1. interfacial As dangling bond (two Ga and one As back-bond) in Al2O3 on As-terminated GaAs(001), 1.2 Å into the GaAs from interface 1, the upper As-terminated (001) face of GaAs against Al2O3, total charge 0, reaction: among the atoms of As• + HCl, a step that breaks Cl-H and forms As-H: r²SCAN + harmonic transition-state theory (remark: one path at one site in one model; a more direct path may be much lower; only H's modes are counted; no tunnelling; not checked against measurements) reverse-rate isotope ratio, H over D, at T = 125 °C 1.3, reverse-rate isotope ratio, H over D, at T = 400 °C 1.4
2. SiO2 on Si0.75Ge0.25(110) coherently strained to Si, Si dangling bond (backed by three Si, a centre of the Pb family) near the interface, 0.7 Å into the Si0.75Ge0.25 from interface 2, total charge 0, reaction: Si-H + H2O → Si-OH + H2: r²SCAN + harmonic transition-state theory (remark: one path at one site in one model; the bonds that change differ from those named; the products have a lower arrangement; only H's modes are counted, with one too many at the saddle; no tunnelling; not checked against measurements) reverse-rate isotope ratio, H over D, at T = 125 °C 1.1, reverse-rate isotope ratio, H over D, at T = 400 °C 1.1
3. interfacial Si dangling bond with two Si and one Ge neighbours at HfO2/SiO2 on Si0.5Ge0.5(001) coherently strained to Si, 0.5 Å into the Si0.5Ge0.5 from interface 1, the upper (001) face of Si0.5Ge0.5 against SiO2, total charge 0, reaction: Si-H → bare Si + H in a nearby bond: r²SCAN + harmonic transition-state theory (remark: one path at one site in one model; the products have a lower arrangement; only H's modes are counted; no tunnelling; the same calculation in HSE06 missed its lab check) reverse-rate isotope ratio, H over D, at T = 125 °C 2.0, reverse-rate isotope ratio, H over D, at T = 400 °C 1.6
4. DB_Si (Ge2Si back-bond configuration) near the Si0.75Ge0.25(001)/SiO2/HfO2 interface (Si0.75Ge0.25 at the in-plane lattice constant of Si), 0.6 Å into the Si0.75Ge0.25 from interface 4, the lower (001) face of Si0.75Ge0.25 against SiO2, total charge -1, reaction: Si-H → bare Si + H in a nearby bond: r²SCAN + harmonic transition-state theory (remark: one path at one site in one model; the bonds that change differ from those named; only H's modes are counted; no tunnelling; the same calculation in HSE06 missed its lab check) reverse-rate isotope ratio, H over D, at T = 125 °C 2.5, reverse-rate isotope ratio, H over D, at T = 400 °C 1.8